Au substituting for Cd (site 4 of 7) in Cd7Se2Te5 [R3m] (1 in 21) was studied in r²SCAN+rVV10 (remark: doubtful: the moment doesn't fit the electron count, so bands are partly filled on this k-mesh), where its net spin magnetic moment per cell equals 0.559 μ_B and its maximum local spin moment equals 0.100 μ_B.
A neutral Mo vacancy in WMoO4 [P-6m2] (under +2% of biaxial strain in the (0001) plane, 24-atom cell) was studied in rev-vdW-DF2 (remark: doubtful), where its net spin magnetic moment per cell equals 0.171 μ_B and its maximum local spin moment equals 0.042 μ_B.
A Br atom occupying an O lattice site (Br(O)) in reidite (ZrSiO₄) [No. 88] (1 in 16) was studied in r²SCAN+rVV10, where its net spin magnetic moment per cell equals 1 μ_B and its maximum local spin moment equals 0.381 μ_B.
A neutral Zn vacancy (site 5 of 6) in Zn2STe [Cm] (36-atom cell) was studied in GGA-PBEsol, where its net spin magnetic moment per cell equals 0.071 μ_B and its maximum local spin moment equals 0.061 μ_B.
Ge substituting for Al in SrAl2S4 [Cccm] (1 in 12) was studied in r²SCAN+D3(BJ), where its net spin magnetic moment per cell equals 1 μ_B and its maximum local spin moment equals 0.197 μ_B.
Within rVV10, P substituting for Te (site 2 of 4) in WMo2Se2Te4 [P3m1] (1 in 28) is found to have a net spin magnetic moment per cell of 1 μ_B and a maximum local spin moment of 0.199 μ_B.
Within GGA-PBEsol, a neutral I-on-C antisite defect (I(C)) in Ba₂CN₂I₂ [No. 12] (28-atom cell) is found to have a net spin magnetic moment per cell of 1 μ_B and a maximum local spin moment of 0.271 μ_B.
Within r²SCAN, the neutral Cu interstitial (Cuᵢ) in Na₂MnSnSe₄ [No. 81] (32-atom cell) (remark: doubtful) is found to have a net spin magnetic moment per cell of 0.333 μ_B and a maximum local spin moment of 4.386 μ_B.